{"formula": "a-In2O3", "case": "In atom (bonded to 5 O at 2.00 to 2.50 Å), quenched structure 1, no defects", "xc": "r2SCAN with semicore states", "remark": "such values missed their lab check, which had only other elements; a learned potential made the glass", "¹¹⁵In nuclear quadrupole coupling constant (C_Q) [MHz]": -408}
{"formula": "amorphous In-Ga-Zn-O (In:Ga:Zn = 3:1:2)", "case": "In atom (bonded to 4 O; to 6 O without the defect; 2.50 Å from the defect) at interstitial H (charge +1; as a hydroxyl; nearest metals In at 2.5 Å, Zn at 2.5 Å, Zn at 2.5 Å, Ga at 2.7 Å and Ga at 3.0 Å)", "xc": "r2SCAN", "remark": "such values missed their lab check, which had only other elements; a learned potential made the glass", "¹¹⁵In nuclear quadrupole coupling constant (C_Q) [MHz]": 124, "electric-field-gradient (EFG) asymmetry η": 0.66}
{"formula": "amorphous In-Ga-Zn-O (In:Ga:Zn = 4:1:1)", "case": "In atom (bonded to 6 O; 3.98 Å from the defect) at an O vacancy (charge +2; the missing O was bonded to 3 In and 1 Zn; nearest metals In at 2.3 Å, In at 2.4 Å, In at 2.4 Å, Zn at 2.7 Å and Ga at 3.6 Å)", "xc": "r2SCAN", "remark": "such values missed their lab check, which had only other elements; a learned potential made the glass; includes a lasting rearrangement of the glass", "¹¹⁵In nuclear quadrupole coupling constant (C_Q) [MHz]": -214, "electric-field-gradient (EFG) asymmetry η": 0.40}
{"formula": "amorphous In-Ga-Zn oxide (In:Ga:Zn = 4:2:3)", "case": "In atom (bonded to 5 O; 2.97 Å from the defect) at an O vacancy (charge 0; the missing O was bonded to 1 In, 1 Ga and 1 Zn; nearest metals Ga at 1.6 Å, Zn at 1.7 Å, In at 2.3 Å, In at 3.0 Å and Zn at 3.1 Å)", "xc": "r2SCAN", "remark": "such values missed their lab check, which had only other elements; a learned potential made the glass; the sign means little, as η is near 1", "¹¹⁵In nuclear quadrupole coupling constant (C_Q) [MHz]": -294, "electric-field-gradient (EFG) asymmetry η": 0.95}